DFT results

[HSE] AlCu3Ni (I4mm), external pressure of 7.5 GPa: DOS within ~0.2 eV of EF = 0.301 states/eV per atom
[rev-vdW-DF2] SnHfSe2Te2 (C2/m): DOS within ~0.2 eV of EF = 0.446 states/eV per atom
[v2-sregTM] PdPtRu6 (Fm-3m): DOS within ~0.2 eV of EF = 1.065 states/eV per atom
[r²SCAN] GaRhV6 (Pm-3), ε_biax = -1.5% in the (110) plane: DOS within ~0.2 eV of EF = 0.960 states/eV per atom, strain energy = 6.884 meV per atom, avg. in-plane stress (+ = tension) = -5.487 GPa
[HSE12s] Cu4Co3Fe3 (P3m1): DOS within ~0.2 eV of EF = 0.354 states/eV per atom, DOS spin polarization near EF = -37.78 %, maximum local spin moment = 3.247 Bohr magnetons
[GGA-PBEsol] Sc4O (Cmce): DOS within ~0.2 eV of EF = 1.585 states/eV per atom
[LDA] VReFe4 (F-43m), +2% biaxial strain in the (001) plane, other dimensions held: DOS within ~0.2 eV of EF = 1.356 states/eV per atom, DOS spin polarization near EF = 27.10 %, maximum local spin moment = 0.910 Bohr magnetons, MCA energy (positive for easy-axis anisotropy) = -0.003 meV per atom, Ku = -0.035 MJ/m³, orbital magnetic moment of the most magnetic element = 0.027 Bohr magnetons
[GGA-PBEsol] WMoIrCu (Pmm2): DOS within ~0.2 eV of EF = 0.671 states/eV per atom, average electron speed at the Fermi level = 4.089 10⁵ m/s
[SOGGA11] MoWY2Si2C (Cm): DOS within ~0.2 eV of EF = 0.281 states/eV per atom
[r2SCAN+SOC] Lu3In5 (Cmmm): DOS within ~0.2 eV of EF = 0.441 states/eV per atom
[GGA-PBEsol] IrBa2O6 (Fm-3m), ε_biax = +4.5% in the (110) plane: DOS within ~0.2 eV of EF = 0.616 states/eV per atom, strain energy = 17.16 meV per atom, avg. in-plane stress (+ = tension) = 3.938 GPa
[LDA] PdO2F (C2221), ε_biax = -3% in the (010) plane: DOS within ~0.2 eV of EF = 0.474 states/eV per atom
[r²SCAN] AlAgPtRh (F-43m), external pressure of 5 GPa: DOS within ~0.2 eV of EF = 0.543 states/eV per atom, average electron speed at the Fermi level = 4.759 10⁵ m/s
[LDA] CrTi3HfC5 (R3m), -2.25% biaxial strain in (0001), no Poisson relaxation: DOS within ~0.2 eV of EF = 0.281 states/eV per atom
[optB88-vdW] Sn3Rh2RuU3 (P-6), ε_biax = +1% in the (0001) plane: DOS within ~0.2 eV of EF = 1.609 states/eV per atom, DOS spin polarization near EF = 84.58 %, maximum local spin moment = 1.879 Bohr magnetons
[TM] GaNi2Co (P4/mmm): DOS within ~0.2 eV of EF = 0.754 states/eV per atom, average electron speed at the Fermi level = 2.318 10⁵ m/s, DOS spin polarization near EF = -71.41 %, maximum local spin moment = 1.568 Bohr magnetons
[r2SCAN-L] AgInGa5 (P4/mmm), +2.4% biaxial strain in the (110) plane: DOS within ~0.2 eV of EF = 0.364 states/eV per atom
[WC] SnLaO (P4/nmm): DOS within ~0.2 eV of EF = 0.234 states/eV per atom
[optB88-vdW] Co5Cr (Cmmm) (remark: doubtful): DOS within ~0.2 eV of EF = 1.388 states/eV per atom, DOS spin polarization near EF = -27.73 %, maximum local spin moment = 1.355 Bohr magnetons
[GGA-PBEsol] ZnGeSb2 (R3m): DOS within ~0.2 eV of EF = 0.214 states/eV per atom, average electron speed at the Fermi level = 5.214 10⁵ m/s
[HISS] NiSi (C2/m), on the lattice of NiGe: DOS within ~0.2 eV of EF = 0.216 states/eV per atom
[LDA] Ni4Cd3Al (I4/mmm): DOS within ~0.2 eV of EF = 0.577 states/eV per atom
[HSE] SnMn3 (Pm-3n), lattice fixed to that of V3Sn: DOS within ~0.2 eV of EF = 0.406 states/eV per atom, DOS spin polarization near EF = -67.06 %, Hill shear modulus = 80.54 GPa, VRH-averaged elastic modulus E = 206.4 GPa, elastic stiffness c11 = 334.2 GPa, elastic stiffness c12 = 69.23 GPa
[vdW-DF3-opt1] Ag5ZrMg4 (P4/mmm), ε_biax = -0.5% in the (110) plane: DOS within ~0.2 eV of EF = 0.483 states/eV per atom
[r²SCAN] LiC12, sheet: DOS within ~0.2 eV of EF = 0.161 states/eV per atom
[AM05] Hf4Pd5In (P4/mmm): DOS within ~0.2 eV of EF = 0.782 states/eV per atom
[HSE] InCuCo (I4mm), external pressure of 12 GPa: DOS within ~0.2 eV of EF = 0.254 states/eV per atom, average electron speed at the Fermi level = 8.073 10⁵ m/s
[GGA-PBEsol] Ag5Hf (P4/mmm): DOS within ~0.2 eV of EF = 0.511 states/eV per atom
[GFN1-xTB (tight binding)] W3SSe5 (Cm) (remark: doubtful: it relaxed to a cell whose proportions differ from the given one's by over 8%): DOS within ~0.2 eV of EF = 0.334 states/eV per atom
[GGA-PBEsol] YbPt (Pm-3m), -1.2% biaxial strain in the (111) plane: DOS within ~0.2 eV of EF = 0.209 states/eV per atom, average electron speed at the Fermi level = 2.944 10⁵ m/s, strain energy = 3.186 meV per atom, avg. in-plane stress (+ = tension) = -2.313 GPa
[r²SCAN] Zr6In2N (P4/mmm), -1% uniaxial strain along [110]: DOS within ~0.2 eV of EF = 0.931 states/eV per atom, strain energy = 0.808 meV per atom, uniaxial stress (tension positive) = -1.210 GPa
[HSE] Cu7W (Fm-3m), lattice fixed to that of WCo7: DOS within ~0.2 eV of EF = 0.255 states/eV per atom, DOS spin polarization near EF = 23.39 %, maximum local spin moment = 1.827 Bohr magnetons